At the r2SCAN+rVV10 level, the reaction Si2Cl6(g) → Si2Cl5* + Cl* (dissociative adsorption) at the two atoms of one dimer (bare Si and bare Si) on otherwise passivated Si(001)-(2×1):H surface (2.36 nm² cell) (remark: this method missed its lab check on barriers) shows an Ea (from the adsorbed state) of 0.21 eV, a TS energy relative to isolated reactants of -0.29 eV, a reverse barrier height of 2.47 eV and an effective barrier (largest climb from any state to a later one along the reaction path) of 0.21 eV.

According to r2SCAN+rVV10, the reaction tBuCOOH → C5H9O* + O* + H* (in which further bonds part too; tBuCOOH = pivalic acid) on bare Mo(110) (1.12 nm² cell) (remark: this method missed its lab check on barriers) has an Ea from the adsorbed state of 0.51 eV and an ETS relative to the separated reactants of -1.66 eV.